DFT results

At the TPSS level, Cu2ZnPbS4 (Ama2) shows a density of states within about 0.4 eV of the Fermi energy of 0.446 states/eV per atom.
According to HSE06+D3(BJ), NbSn2PtTe8 (No. 10) has a density of states within about 0.4 eV of the Fermi energy of 0.340 states/eV per atom.
At the r²SCAN+D3(BJ)-ATM+SOC level, AuAlF5 (No. 85) (remark: doubtful: differences from other cells or methods may come from unequal k-meshes, smearings or other settings) shows a density of states within about 0.4 eV of the Fermi energy of 0.167 states/eV per atom.
According to r²SCAN, Cd7S5SeTe (No. 160) (under 3 GPa) has a density of states within about 0.4 eV of the Fermi energy of 0.088 states/eV per atom.
According to HISS, Mg3ZnHf4Co6 (No. 6) has a density of states within about 0.4 eV of the Fermi energy of 0.551 states/eV per atom.
At the GGA-PBEsol level, Co6LiZnGa4 (No. 139) (+1% (100) biaxial strain, out-of-plane dimension fixed) shows a density of states within about 0.4 eV of the Fermi energy of 0.932 states/eV per atom, a strain energy of 2.898 meV/atom and a mean in-plane stress (negative in compression) of 3.927 GPa.
At the OFR2 level, Ti2AlCN2 (No. 107) (under 8 GPa) shows a density of states within about 0.4 eV of the Fermi energy of 0.237 states/eV per atom.
According to rev-vdW-DF2, ZnS2C2Se6F6 (No. 148) (under 8 GPa) has a density of states within about 0.4 eV of the Fermi energy of 0.197 states/eV per atom.
According to vdW-DF, ReSnTeS2Se (No. 8) (+1.5% (010) biaxial strain) has a density of states within about 0.4 eV of the Fermi energy of 0.405 states/eV per atom.
At the N12 level, Ni10SnSiSe4 (No. 65) (uniaxially strained by -2.4% along [001]) shows a density of states within about 0.4 eV of the Fermi energy of 0.584 states/eV per atom.
At the r²SCAN level, W4Ta3Mo9 (No. 221) (+2.4% (110) biaxial strain, out-of-plane dimension fixed) shows a density of states within about 0.4 eV of the Fermi energy of 0.447 states/eV per atom, a strain energy of 32.61 meV/atom and a mean in-plane stress (negative in compression) of 13.18 GPa.
According to optB88-vdW, AuCu5Sn6 (No. 12) (applied [001]–[010] shear of +2.25%) has a density of states within about 0.4 eV of the Fermi energy of 0.355 states/eV per atom.
According to BLYP, Ba2Ir3Pt (No. 8) has a density of states within about 0.4 eV of the Fermi energy of 0.898 states/eV per atom.
According to TM, Pt2Zn4GaSi (No. 174) has a density of states within about 0.4 eV of the Fermi energy of 0.161 states/eV per atom.
According to r²SCAN+D3(BJ), MoReTe4 (No. 11) has a density of states within about 0.4 eV of the Fermi energy of 0.414 states/eV per atom.
At the WC level, CrGaBr2F (No. 123) (spin-unpolarized) shows a density of states within about 0.4 eV of the Fermi energy of 1.375 states/eV per atom.